DFT results

MgCd5STe5 [Pmm2, No. 25]; r2SCAN meta-GGA; directionally averaged hole effective mass (harmonic mean) 0.281 mₑ; optical transition energy (median) 4.891 eV
Cu3BrI2 [Imm2, No. 44]; r2SCAN meta-GGA; directionally averaged hole effective mass (harmonic mean) 0.554 mₑ; shear modulus (VRH average) 14.54 GPa; modulus of elasticity (Hill average) 39.37 GPa; Hill-averaged Poisson ratio 0.354; vL (polycrystal) 3.377 km/s
MnGe2O5 [P-1, No. 2]; r2SCAN meta-GGA (remark: not the ground state; doubtful); directionally averaged hole effective mass (harmonic mean) 4.167 mₑ
Al4S4BrClI2 [P1, No. 1]; vdW-DF2 (remark: doubtful); directionally averaged hole effective mass (harmonic mean) 0.813 mₑ
GaInSSe [Pmn21, No. 31]; r2SCAN meta-GGA; directionally averaged hole effective mass (harmonic mean) 0.687 mₑ
ordered Al0.5Ga0.5Se [Cm, No. 8]; r2SCAN+D3(BJ); directionally averaged hole effective mass (harmonic mean) 0.403 mₑ
BiCa2I [R-3m, No. 166], on the lattice of Sr2BiI; TASK; directionally averaged hole effective mass (harmonic mean) 0.616 mₑ
Hf2SiGeO8 [Pmma, No. 51]; N12; directionally averaged hole effective mass (harmonic mean) 1.931 mₑ